* CoSi4 (space group P4/mmm): a learned potential, on a structure that the potential relaxed and DFT didn't MLIP-relaxed volume (no DFT relaxation) 14.01 Å³ per atom, E_f (MLIP energy and geometry, not DFT-relaxed) -0.097 eV per atom, ML-potential decomposition energy (negative if stable, structure relaxed by the potential and not by DFT) 138 meV/atom
* In8Ga7MoBrF31 (space group P1): a learned potential, on a structure that the potential relaxed and DFT didn't MLIP-relaxed volume (no DFT relaxation) 15.35 Å³ per atom, E_f (MLIP energy and geometry, not DFT-relaxed) -2.451 eV per atom, ML-potential decomposition energy (negative if stable, structure relaxed by the potential and not by DFT) 63 meV/atom
* La2Zn3C6N12 (space group P6/mcc): a learned potential, on a structure that the potential relaxed and DFT didn't MLIP-relaxed volume (no DFT relaxation) 26.18 Å³ per atom, E_f (MLIP energy and geometry, not DFT-relaxed) -0.280 eV per atom, ML-potential decomposition energy (negative if stable, structure relaxed by the potential and not by DFT) 150 meV/atom
* Re5B6 (space group P63/mmc): a learned potential, on a structure that the potential relaxed and DFT didn't MLIP-relaxed volume (no DFT relaxation) 10.07 Å³ per atom, E_f (MLIP energy and geometry, not DFT-relaxed) -0.171 eV per atom, ML-potential decomposition energy (negative if stable, structure relaxed by the potential and not by DFT) 172 meV/atom
* BaYGaTaN3 (space group Cmcm): a learned potential, on a structure that the potential relaxed and DFT didn't MLIP-relaxed volume (no DFT relaxation) 17.21 Å³ per atom, E_f (MLIP energy and geometry, not DFT-relaxed) -1.244 eV per atom, ML-potential decomposition energy (negative if stable, structure relaxed by the potential and not by DFT) 58 meV/atom
* HfZr2Sn (space group P42/n): a learned potential, on a structure that the potential relaxed and DFT didn't MLIP-relaxed volume (no DFT relaxation) 22.76 Å³ per atom, E_f (MLIP energy and geometry, not DFT-relaxed) -0.358 eV per atom, ML-potential decomposition energy (negative if stable, structure relaxed by the potential and not by DFT) 94 meV/atom
* La2HS (space group R-3m): a learned potential, on a structure that the potential relaxed and DFT didn't MLIP-relaxed volume (no DFT relaxation) 21.97 Å³ per atom, E_f (MLIP energy and geometry, not DFT-relaxed) -1.340 eV per atom, ML-potential decomposition energy (negative if stable, structure relaxed by the potential and not by DFT) 137 meV/atom
* BaSi4O9 (space group Ama2): a learned potential, on a structure that the potential relaxed and DFT didn't MLIP-relaxed volume (no DFT relaxation) 14.83 Å³ per atom, E_f (MLIP energy and geometry, not DFT-relaxed) -3.233 eV per atom, ML-potential decomposition energy (negative if stable, structure relaxed by the potential and not by DFT) 36 meV/atom
* Ba5Pt3In (space group P212121): a learned potential, on a structure that the potential relaxed and DFT didn't MLIP-relaxed volume (no DFT relaxation) 32.96 Å³ per atom, E_f (MLIP energy and geometry, not DFT-relaxed) -0.589 eV per atom, ML-potential decomposition energy (negative if stable, structure relaxed by the potential and not by DFT) 40 meV/atom
* Ba3Sr2Sc4WO13 (space group P4/mmm): a learned potential, on a structure that the potential relaxed and DFT didn't MLIP-relaxed volume (no DFT relaxation) 14.27 Å³ per atom, E_f (MLIP energy and geometry, not DFT-relaxed) -3.334 eV per atom, ML-potential decomposition energy (negative if stable, structure relaxed by the potential and not by DFT) 105 meV/atom
* TiRe4Si (space group Cmmm): a learned potential, on a structure that the potential relaxed and DFT didn't MLIP-relaxed volume (no DFT relaxation) 14.62 Å³ per atom, E_f (MLIP energy and geometry, not DFT-relaxed) -0.028 eV per atom, ML-potential decomposition energy (negative if stable, structure relaxed by the potential and not by DFT) 325 meV/atom
* RbBaBiF6 (space group Cm): a learned potential, on a structure that the potential relaxed and DFT didn't MLIP-relaxed volume (no DFT relaxation) 18.28 Å³ per atom, E_f (MLIP energy and geometry, not DFT-relaxed) -3.127 eV per atom, ML-potential decomposition energy (negative if stable, structure relaxed by the potential and not by DFT) 23 meV/atom
* NaPtAu2Ga4 (space group P4/mmm): a learned potential, on a structure that the potential relaxed and DFT didn't MLIP-relaxed volume (no DFT relaxation) 19.04 Å³ per atom, E_f (MLIP energy and geometry, not DFT-relaxed) -0.355 eV per atom, ML-potential decomposition energy (negative if stable, structure relaxed by the potential and not by DFT) 54 meV/atom
* Mg3In2Si3O12 (space group Pnma): a learned potential, on a structure that the potential relaxed and DFT didn't MLIP-relaxed volume (no DFT relaxation) 11.31 Å³ per atom, E_f (MLIP energy and geometry, not DFT-relaxed) -2.880 eV per atom, ML-potential decomposition energy (negative if stable, structure relaxed by the potential and not by DFT) 24 meV/atom
* ZrGaBi (space group P4/nmm): a learned potential, on a structure that the potential relaxed and DFT didn't MLIP-relaxed volume (no DFT relaxation) 22.46 Å³ per atom, E_f (MLIP energy and geometry, not DFT-relaxed) -0.348 eV per atom, ML-potential decomposition energy (negative if stable, structure relaxed by the potential and not by DFT) 150 meV/atom
* OsTa5S3 (space group P2/c): a learned potential, on a structure that the potential relaxed and DFT didn't MLIP-relaxed volume (no DFT relaxation) 16.60 Å³ per atom, E_f (MLIP energy and geometry, not DFT-relaxed) -0.679 eV per atom, ML-potential decomposition energy (negative if stable, structure relaxed by the potential and not by DFT) 149 meV/atom
* KW5ReAsTe7 (space group P1): a learned potential, on a structure that the potential relaxed and DFT didn't MLIP-relaxed volume (no DFT relaxation) 24.77 Å³ per atom, E_f (MLIP energy and geometry, not DFT-relaxed) -0.140 eV per atom, ML-potential decomposition energy (negative if stable, structure relaxed by the potential and not by DFT) 100 meV/atom
* Ti2GeTe2 (space group R-3m): a learned potential, on a structure that the potential relaxed and DFT didn't MLIP-relaxed volume (no DFT relaxation) 22.41 Å³ per atom, E_f (MLIP energy and geometry, not DFT-relaxed) -0.661 eV per atom, ML-potential decomposition energy (negative if stable, structure relaxed by the potential and not by DFT) 66 meV/atom
* Al4Zr12N9 (space group P63/mcm): a learned potential, on a structure that the potential relaxed and DFT didn't MLIP-relaxed volume (no DFT relaxation) 13.96 Å³ per atom, E_f (MLIP energy and geometry, not DFT-relaxed) -1.422 eV per atom, ML-potential decomposition energy (negative if stable, structure relaxed by the potential and not by DFT) 108 meV/atom
* NaZr3B5 (space group P-3m1): a learned potential, on a structure that the potential relaxed and DFT didn't MLIP-relaxed volume (no DFT relaxation) 12.98 Å³ per atom, E_f (MLIP energy and geometry, not DFT-relaxed) -0.825 eV per atom, ML-potential decomposition energy (negative if stable, structure relaxed by the potential and not by DFT) 74 meV/atom
* MoSi7Se8S7Cl (space group P1): a learned potential, on a structure that the potential relaxed and DFT didn't MLIP-relaxed volume (no DFT relaxation) 23.19 Å³ per atom, E_f (MLIP energy and geometry, not DFT-relaxed) -0.562 eV per atom, ML-potential decomposition energy (negative if stable, structure relaxed by the potential and not by DFT) 153 meV/atom
* Ca5Al6V4O24 (space group I4122): a learned potential, on a structure that the potential relaxed and DFT didn't MLIP-relaxed volume (no DFT relaxation) 11.33 Å³ per atom, E_f (MLIP energy and geometry, not DFT-relaxed) -3.145 eV per atom, ML-potential decomposition energy (negative if stable, structure relaxed by the potential and not by DFT) 34 meV/atom
* Ba2Nd2Hg2H (space group I-4): a learned potential, on a structure that the potential relaxed and DFT didn't MLIP-relaxed volume (no DFT relaxation) 30.30 Å³ per atom, E_f (MLIP energy and geometry, not DFT-relaxed) -0.453 eV per atom, ML-potential decomposition energy (negative if stable, structure relaxed by the potential and not by DFT) 59 meV/atom
* Zr5Cd4 (space group Im-3m): a learned potential, on a structure that the potential relaxed and DFT didn't MLIP-relaxed volume (no DFT relaxation) 21.59 Å³ per atom, E_f (MLIP energy and geometry, not DFT-relaxed) 0.010 eV per atom, ML-potential decomposition energy (negative if stable, structure relaxed by the potential and not by DFT) 158 meV/atom